First-principles data

We ran DFT (r2SCAN) on YNi3Si2 (P6/mmm) and found that its N(E) within ~0.2 eV of EF is 0.698 states/eV per atom.

We ran SCAN on Zr4MnPdP2 (Pm) and found that its N(E) within ~0.2 eV of EF is 0.555 states/eV per atom, its spin polarization around the Fermi energy is -0.09 % and its largest local spin magnetic moment μ_spin is 3.114 μ_B.

We ran hybrid DFT (HSE06) on Al2GaP2As (I4mm) and found that its N(E) within ~0.2 eV of EF is 0.312 states/eV per atom.

When LaPdCuLi (R3m) is calculated with hybrid DFT (HSE06), the N(E) within ~0.2 eV of EF is 0.397 states/eV per atom and the average Fermi velocity is 5.361 10⁵ m/s.

When HfAgSi2 (P4/nmm) (in the HfCuSi2 lattice) is calculated with MS0, the N(E) within ~0.2 eV of EF is 0.340 states/eV per atom.

We ran optB88-vdW on FeV2S6 (C2/m) (+2% strain along the [010] axis, no transverse cell relaxation) and found that its N(E) within ~0.2 eV of EF is 0.418 states/eV per atom.

When ordered MnAl1.5Ga1.5 (Cmm2) is calculated with HISS, the N(E) within ~0.2 eV of EF is 0.320 states/eV per atom, the spin polarization around the Fermi energy is -17.03 % and the largest local spin magnetic moment μ_spin is 3.840 μ_B.

When LaV2Si2C (P4/mmm) is calculated with DFT (r2SCAN), the N(E) within ~0.2 eV of EF is 0.581 states/eV per atom.

We ran TM on CoPd5 (Cmmm) and found that its N(E) within ~0.2 eV of EF is 1.193 states/eV per atom, its spin polarization around the Fermi energy is -49.54 % and its largest local spin magnetic moment μ_spin is 2.166 μ_B.

We ran WC on LuAg2 (P6/mmm) and found that its N(E) within ~0.2 eV of EF is 0.626 states/eV per atom and its average Fermi velocity is 5.789 10⁵ m/s.

We ran DFT (r2SCAN) on TiV2NiSi2 (R-3m) (biaxially strained by -4.5% in the (0001) plane, cell otherwise fixed) (remark: doubtful: the average over energy may be far from the value at the Fermi level itself, and can even change the other way) and found that its N(E) within ~0.2 eV of EF is 0.783 states/eV per atom.

When Hf5Mo2 (I4/mmm) (in the Ti5Mo2 lattice) is calculated with hybrid DFT (HSE06), the N(E) within ~0.2 eV of EF is 0.841 states/eV per atom.